Rb2GeClBr3 (space group Immm) by vdW-DF2 → Debye characteristic temperature from elastic data 148.1 K
FeAs4 (space group C2/m, monoclinic) by PBEsol → Debye characteristic temperature from elastic data 428.5 K
Ca2Ir2RuAu (space group C2/m) by PBEsol → Debye characteristic temperature from elastic data 289.8 K
Sn3Pd2Ni6Sb (space group Pmm2, orthorhombic) by PET-OMat-S (machine-learned potential) → Debye characteristic temperature from elastic data 278.2 K
PdTa4 (space group P-1, triclinic) by r2SCAN → Debye characteristic temperature from elastic data 263.4 K
Ga2AgPd6 (space group Fmmm, orthorhombic) by MACE-MPA-0 (machine-learned potential) → Debye characteristic temperature from elastic data 258.2 K
Ga4SnSb2S (space group Fmm2) by PBEsol → Debye characteristic temperature from elastic data 248.1 K
AgCu3Cs4O4 (space group Fmm2, orthorhombic) by r2SCAN → Debye characteristic temperature from elastic data 159.0 K
MoVO5 (space group Cm, monoclinic) by PBEsol → Debye characteristic temperature from elastic data 512.4 K
Ba4GeTeIBr (space group P2/m, monoclinic) by PBEsol → Debye characteristic temperature from elastic data 157.3 K
AlZn2Rh3 (space group Cmmm, orthorhombic) by PBEsol → Debye characteristic temperature from elastic data 444.1 K
HfCs2BrCl4I (space group I4mm, tetragonal) by r2SCAN → Debye characteristic temperature from elastic data 124.7 K
AgCuK4Sb2 (space group C2/m, monoclinic) by HSE06 → Debye characteristic temperature from elastic data 167.8 K
Al8RuFe3Ni4La4 (space group I-42m, tetragonal) by SevenNet-l3i5 (machine-learned potential) → Debye characteristic temperature from elastic data 233.7 K
Sr2Ag2Zn (space group C2/m) by PBEsol → Debye characteristic temperature from elastic data 187.8 K
ZnNiBaGe2 (space group F222, orthorhombic) by PBEsol → Debye characteristic temperature from elastic data 240.8 K